First-principles data

Q: What does DFT (r2SCAN) give for a neutral bismuth-on-strontium antisite defect in SrCuBiSe3 in P-1 (vs. pure elements, 36 atoms/cell)?
A: The formation energy is 4.77 eV.

Q: What does DFT-PBEsol give for a neutral interstitial nitrogen atom in Ta2PdC in R-3m (vs. pure elements, 28 atoms/cell)?
A: The formation energy is -0.29 eV.

Q: What does DFT-PBEsol give for a neutral vanadium-on-zinc antisite defect in VZn2Ga in P4/mmm (vs. pure elements, 32 atoms/cell)?
A: The formation energy is 0.54 eV.

Task: estimate the DFT (r2SCAN) result for a neutral scandium-site vacancy in Sc6ReO12 in R-3 (vs. pure elements, 38 atoms/cell) (remark: doubtful: the cell isn't fully relaxed).
Answer: formation energy 10.53 eV

Q: What does N12 give for a neutral nickel-site vacancy (site 1 of 3) in TaRhNi2 in Amm2 (vs. pure elements, 32 atoms/cell) (remark: doubtful: it includes the strain energy of another functional's geometry)?
A: The formation energy is 2.34 eV.

Task: estimate the r²SCAN+rVV10 result for a neutral Ge vacancy (site 4 of 6) in SnGe3 in R3m (32-atom cell, Ge-rich).
Answer: formation energy 2.59 eV

Q: What does SG4 give for a neutral niobium-on-gold antisite defect in Nb2Ru2Au in P4/mbm (vs. pure elements, 30 atoms/cell) (remark: doubtful: it includes the strain energy of another functional's geometry)?
A: The formation energy is 0.42 eV.

Q: What does hybrid DFT (HSE06) give for a neutral antimony-site vacancy in Nb5Ga2Sb in I4/mcm (vs. pure elements, 32 atoms/cell) (remark: doubtful: it includes the strain energy of another functional's geometry)?
A: The formation energy is 5.64 eV.

Q: What does vdW-DF3-opt1 give for a neutral Ge-on-Si antisite (site 4 of 7) in GeSi13 in P1 (42-atom cell, Ge-rich) (remark: doubtful: it includes the strain energy of another functional's geometry)?
A: The formation energy is 0.04 eV.

Q: What does PET-MAD-S 1.6 (machine-learned potential) give for a neutral native magnesium interstitial in Mg2HgZnTe4 in Pm (vs. pure elements, 32 atoms/cell)?
A: The formation energy is -0.35 eV.

Q: What does PBEsol+D3(BJ) give for a neutral native zinc interstitial in CdZn2Se3 in I-4m2 (vs. pure elements, 30 atoms/cell) (remark: doubtful: it includes the strain energy of another functional's geometry)?
A: The formation energy is 2.26 eV.

Q: What does PET-OMAD-S (machine-learned potential) give for a neutral Sr vacancy (site 6 of 7) in BaSr15 in P4/mmm (32-atom cell, Sr-rich)?
A: The formation energy is 0.87 eV.

Task: estimate the hybrid DFT (HSE06) result for a neutral indium-on-scandium antisite defect in ScCuIn in P31m (vs. pure elements, 27 atoms/cell) (remark: doubtful: it includes the strain energy of another functional's geometry).
Answer: formation energy 1.42 eV

Q: What does DFT-PBEsol give for a neutral La-on-Au antisite in La2Rh2Au in P4/mbm (30-atom cell, from the pure elements)?
A: The formation energy is 0.72 eV.

Q: What does SG4 give for a neutral zirconium-on-tin antisite defect in Zr5AlSn2 in C2/c (vs. pure elements, 32 atoms/cell) (remark: doubtful: it includes the strain energy of another functional's geometry)?
A: The formation energy is 2.43 eV.

Q: What does MS0 give for a neutral antimony-site vacancy in SbP in R3m (32-atom supercell, Sb-rich conditions) (remark: doubtful: it includes the strain energy of another functional's geometry)?
A: The formation energy is 1.54 eV.